Computed values

formula & space group & case & method & remark & result \\
\hline
an isolated pair of neutral H and Ta atoms & - & lowest electronic state found, head-on collision, by centre-of-mass energy & scalar-relativistic LDA & not checked against measurements & apsis of the collision at 300 eV 0.3665 Å; apsis of the collision at 1000 eV 0.2217 Å; apsis of the collision at 3000 eV 0.128 Å \\
orthorhombic TiSi2 & Cmcm & Cl interstitial (Cl_{i}) & r2SCAN + defect scattering theory & not checked against measurements; a host atom left its site as it relaxed & average residual resistivity per at.% over crystal directions, dilute limit 72.4 μΩ cm per at.%; Δρ_0,a/c in the dilute limit 45.4 μΩ cm per at.%; b-axis residual resistivity per atomic percent in the dilute limit 123 μΩ cm per at.%; residual resistivity increase per at.% of defects along [001], dilute limit 48.9 μΩ cm per at.% \\
A15 Mo3Os & Pm-3n & r2SCAN structure & r²SCAN & - & average Fermi velocity 4.34 ×10⁵ m/s \\
amorphous Zr2Al2O7 & - & one H2O molecule, at one cell's lowest site, centred 2.08 Å from the nearest atom of the undisturbed glass, closest contact H to O 1.44 Å & r2SCAN on r2SCAN+rVV10 geometries & not checked against measurements; a learned potential made the glass; for the intact gas, which may also react with the glass & energy of solution from the gas phase (negative if energetically favourable) -0.66 eV \\
gaseous Cr(thd)3 & - & thd: 2,2,6,6-tetramethyl-3,5-heptanedionato & PBE0-D3(BJ) & - & dipole moment 0.10 D; HOMO energy, E_HOMO -6.20 eV; computed E_gap (HOMO-LUMO) 4.67 eV; ZPVE 2231.8 kJ/mol; standard molar entropy at 298 K 1098 J/(mol K); calculated harmonic wavenumber of the strongest IR absorption band 1629 1/cm \\
ferroelectric LiNbO3 & R3c & Ni interstitial (Ni_{i}) & HSE06 & a lower state may be missing; a charge may not be stable; this method missed its lab check on levels & zero-phonon line for electron capture in charge state +3 3.64 eV; relaxation energy for electron capture in charge state +3 1.35 eV; average phonon energy for electron capture in charge state +3 71 meV; Huang–Rhys factor (lower bound) for electron capture in the +3 charge state 19.0; classical nonradiative multiphonon (NMP) barrier for electron capture in charge state +3 0.96 eV; photoluminescence peak energy for radiative recombination of a conduction-band electron with the defect in charge state +3 2.28 eV \\
amorphous Ga-Zn oxide (Ga:Zn = 2:1) & - & O atom (bonded to 3 Zn; to 1 Ga and 3 Zn without the defect; 2.87 Å from the defect) at an O vacancy holding one H (charge -1; as H on metal; the missing O was bonded to 2 Ga and 2 Zn; nearest metals Ga at 1.1 Å, Ga at 1.7 Å, Zn at 2.5 Å, Ga at 3.2 Å and Zn at 3.4 Å) & LAK on r2SCAN geometries & such values missed their lab check; a learned potential made the glass; metals trap two of the electrons, and in HSE06 such forms are almost never as stable as charge +1; includes a lasting rearrangement of the glass & C_Q (e²qQ/h) of ¹⁷O 3.68 MHz \\
SiCl2I2* ⟶ SiClI2* + Cl* dissociation on the mixed Ru/Si-terminated (110) facet of RuSi (CsCl type) & - & - & RPBE//rev-vdW-DF2 & the path may rise further; it probably has a faster way to split; only an estimate, as no saddle converged; further bonds break past the saddle & E_a,app (from the gas-phase reactant) 0.34 eV \\
InMe2(OiPr) adsorbed on α-cristobalite SiO2(101) with 4.9 single silanols per nm² & - & molecular adsorption, coverage 0.61 nm⁻² & r2SCAN+rVV10 & at best metastable, as a reacted form is lower in r2SCAN+rVV10 & deformation energy of the substrate 0.64 eV; adsorbate preparation energy 0.33 eV; interaction energy of the deformed adsorbate and surface -2.68 eV; nonlocal dispersion component of E_ads -0.40 eV \\
Ga2Se3 (monolayer, structure type α-In2Se3) & - & in a form that is polar, but stacked as AbBaC, on its own relaxed lattice & r²SCAN & not checked against measurements & energy difference ΔE with respect to the polar phase 7.43 meV per 5-atom cell \\
bare Ta(110) substrate & - & ordered monolayer of the thiol C6H6S (R-SH → RS* + ½ H2, R = phenyl) & BEEF-vdW on rev-vdW-DF2 geometries & this kind of calculation missed its lab check; at one density or more, a packing with broken molecules is lower, so the layer may not last & optimal packing density among 3.72, 4.35 and 5.21 (lowest energy per molecule) 4.35 molecules/nm² \\
MgO & Fm-3m & Se on O's site, neutral, 1e20 defects/cm³ & HSE06 (partly with r2SCAN force constants) + T-matrix and Boltzmann transport & the same calculation in r2SCAN missed its lab check & average phonon-defect relaxation rate 1/τ at 2 THz, mass mismatch only 0.73 ns⁻¹; average phonon-defect relaxation rate 1/τ at 3 THz, mass mismatch only 5.3 ns⁻¹; average phonon-defect relaxation rate 1/τ at 4 THz, mass mismatch only 31 ns⁻¹; average phonon-defect relaxation rate 1/τ at 6 THz, mass mismatch only 170 ns⁻¹; average phonon-defect relaxation rate 1/τ at 8 THz, mass mismatch only 30 ns⁻¹; average phonon-defect relaxation rate 1/τ at 12 THz, mass mismatch only 19 ns⁻¹ \\